{"compound": "NaLiNb2O6", "space_group": "R3, #146", "system": "neutral vacancy on the niobium sublattice (V_Nb) (3-fold site), 40-atom cell, from the pure elements", "method": "DFT (PBE)", "energy of formation [eV]": 14.24}
{"compound": "Ca6SnGeO2", "space_group": "Fm-3m, #225", "system": "neutral vacancy on the calcium sublattice (V_Ca), 30-atom cell, from the pure elements", "method": "PBE+D3(BJ)", "remark": "doubtful: it includes the strain energy of another functional's geometry", "energy of formation [eV]": 2.40}
{"compound": "LaYSi", "space_group": "I4/mmm, #139", "system": "neutral vacancy on the yttrium sublattice (V_Y), 30-atom cell, from the pure elements", "method": "PET-MAD-S 1.6 (machine-learned potential)", "energy of formation [eV]": 0.51}
{"compound": "Hf3TaTi4Si8", "space_group": "Pm", "system": "neutral Hf-on-Ti antisite (site 3 of 4), 32-atom cell, from the pure elements", "method": "DFT (PBEsol)", "energy of formation [eV]": -0.09}
{"compound": "Ge3N4", "space_group": "I-43d, #220", "system": "neutral vacancy on the nitrogen sublattice (V_N), 28-atom cell, Ge-rich", "method": "DFT (PBEsol)", "energy of formation [eV]": 2.45}
{"compound": "AlIn2GaO6", "space_group": "P-6m2, #187", "system": "neutral aluminum-on-gallium antisite defect (Al_Ga), 40-atom cell, from the pure elements", "method": "r2SCAN meta-GGA", "remark": "doubtful: it includes the strain energy of another functional's geometry", "energy of formation [eV]": -2.77}
{"compound": "1T-NiTe2", "space_group": "P-3m1, #164", "system": "neutral vacancy on the nickel sublattice (V_Ni), 27-atom cell, Te-rich", "method": "DFT-LDA", "energy of formation [eV]": 0.50}
{"compound": "BaZrO3", "space_group": "I4/mcm, #140", "system": "neutral interstitial hydrogen (H_i), 30-atom cell, from the pure elements", "method": "SevenNet-0+D3(BJ) (machine-learned potential)", "remark": "doubtful", "energy of formation [eV]": 1.02}
{"compound": "Nb2CN", "space_group": "Imma", "system": "neutral C vacancy (site 2 of 2), 32-atom cell, from the pure elements", "method": "r2SCAN meta-GGA", "energy of formation [eV]": 0.21}
{"compound": "W2S3Se", "space_group": "P3m1, #156", "system": "neutral vacancy on the tungsten sublattice (V_W) (next to 3 S and 3 Se), 24-atom cell, from the pure elements", "method": "DFT (PBE)", "remark": "doubtful: it includes the strain energy of another functional's geometry", "energy of formation [eV]": 5.06}
{"compound": "WMoSe2S2", "space_group": "P3m1, #156", "system": "neutral vacancy on the selenium sublattice (V_Se) (site 3 of 4), 36-atom cell, from the pure elements", "method": "r2SCAN meta-GGA", "remark": "doubtful: it includes the strain energy of another functional's geometry", "energy of formation [eV]": 2.61}
{"compound": "HfZr2CN2", "space_group": "Immm, #71", "system": "neutral vacancy on the carbon sublattice (V_C), 30-atom cell, from the pure elements", "method": "DFT (PBE)", "energy of formation [eV]": 1.74}
{"compound": "InAlPAs", "space_group": "Cc, #9", "system": "neutral aluminum-on-arsenic antisite defect (Al_As), 32-atom cell, from the pure elements", "method": "DFT (PBEsol)", "energy of formation [eV]": 3.11}
{"compound": "ZrTi2N3", "space_group": "P-3m1, #164", "system": "neutral vacancy on the zirconium sublattice (V_Zr), 24-atom cell, from the pure elements", "method": "WC", "remark": "doubtful: it includes the strain energy of another functional's geometry", "energy of formation [eV]": 3.45}
{"compound": "ZrNb2TaSi8", "space_group": "C222, #21", "system": "neutral vacancy on the silicon sublattice (V_Si) (next to 3 Nb, 9 Si and 2 Zr), 36-atom cell, from the pure elements", "method": "MACE-MPA-0 (machine-learned potential)", "energy of formation [eV]": 1.64}
{"compound": "Si2SnGe", "space_group": "Pmm2, #25", "system": "neutral vacancy on the silicon sublattice (V_Si) (next to 4 Sn), 24-atom cell, from the pure elements", "method": "r2SCAN meta-GGA", "energy of formation [eV]": 1.65}
{"compound": "rock-salt HfN", "space_group": "Fm-3m", "system": "neutral H interstitial, 32-atom cell, N-rich", "method": "TPSS", "remark": "doubtful: it includes the strain energy of another functional's geometry", "energy of formation [eV]": 1.50}
{"compound": "IrNiSi2", "space_group": "Pmm2, #25", "system": "neutral nickel-on-silicon antisite defect (Ni_Si) (next to 2 Ir, 4 Ni and 6 Si), 32-atom cell, from the pure elements", "method": "DFT (PBE)", "remark": "doubtful: it includes the strain energy of another functional's geometry", "energy of formation [eV]": 1.11}
{"compound": "CsRbZrCl6", "space_group": "F-43m, #216", "system": "neutral vacancy on the cesium sublattice (V_Cs), 36-atom cell, from the pure elements", "method": "DFT (PBE)", "energy of formation [eV]": 5.48}
{"compound": "GeSSe", "system": "neutral S-on-Se antisite in a sheet, 36-atom cell, from the pure elements", "method": "PW91", "remark": "doubtful: it includes the strain energy of another functional's geometry", "energy of formation [eV]": -0.21}
{"compound": "InAlPSb", "space_group": "Pmm2", "system": "neutral P vacancy, 32-atom cell, from the pure elements", "method": "DFT (PBEsol)", "energy of formation [eV]": 2.51}
{"compound": "Pt2S3Te", "space_group": "P3m1, #156", "system": "neutral vacancy on the platinum sublattice (V_Pt) (next to 3 S and 3 Te), 24-atom cell, from the pure elements", "method": "SevenNet-0 (machine-learned potential)", "remark": "doubtful: it includes the strain energy of another functional's geometry", "energy of formation [eV]": 1.50}
{"compound": "RhO2", "space_group": "P42/mnm, #136", "system": "neutral interstitial boron (B_i), 24-atom cell, O-rich", "method": "DFT (PBE)", "remark": "doubtful: it includes the strain energy of another functional's geometry", "energy of formation [eV]": -2.11}
{"compound": "ScIn2Al3N6", "space_group": "P3m1, #156", "system": "neutral vacancy on the aluminum sublattice (V_Al) (site 1 of 3), 36-atom cell, from the pure elements", "method": "MACE-MPA-0 (machine-learned potential)", "energy of formation [eV]": 8.61}
{"compound": "InAl3O6", "space_group": "R3, #146", "system": "neutral vacancy on the aluminum sublattice (V_Al) (site 3 of 3), 40-atom cell, from the pure elements", "method": "PBE+D4", "remark": "doubtful: it includes the strain energy of another functional's geometry", "energy of formation [eV]": 11.85}
{"compound": "Li4RhH4", "space_group": "I4/m, #87", "system": "neutral lithium self-interstitial (Li_i), 36-atom cell, from the pure elements", "method": "DFT (PBE)", "remark": "doubtful: it includes the strain energy of another functional's geometry", "energy of formation [eV]": 1.58}
{"compound": "Li2TiF6", "space_group": "P42/mnm, #136", "system": "neutral vacancy on the fluorine sublattice (V_F) (site 2 of 2), 36-atom cell, from the pure elements", "method": "SevenNet-l3i5 (machine-learned potential)", "energy of formation [eV]": 4.40}
{"compound": "GaAl2As2Sb", "space_group": "P3m1, #156", "system": "neutral vacancy on the gallium sublattice (V_Ga), 24-atom cell, from the pure elements", "method": "DFT (PBEsol)", "remark": "doubtful", "energy of formation [eV]": 2.68}
{"compound": "SnSi2CGe2", "space_group": "P3m1, #156", "system": "neutral vacancy on the silicon sublattice (V_Si) (next to 4 Ge), 24-atom cell, from the pure elements", "method": "PW91", "remark": "doubtful: it includes the strain energy of another functional's geometry", "energy of formation [eV]": 1.60}
{"compound": "W3MoS8", "space_group": "Pmm2, #25", "system": "neutral interstitial lithium (Li_i), 24-atom cell, from the pure elements", "method": "r2SCAN+rVV10", "remark": "doubtful: it includes the strain energy of another functional's geometry", "energy of formation [eV]": -0.29}
{"compound": "Mg2SnGeO6", "space_group": "R3, #146", "system": "neutral vacancy on the tin sublattice (V_Sn), 40-atom cell, from the pure elements", "method": "r2SCAN meta-GGA", "remark": "doubtful: it includes the strain energy of another functional's geometry", "energy of formation [eV]": 10.30}
{"compound": "LiMg14Zr", "space_group": "Amm2, #38", "system": "neutral vacancy on the magnesium sublattice (V_Mg) (site 1 of 7), 32-atom cell, from the pure elements", "method": "DFT (PBEsol)", "energy of formation [eV]": 0.83}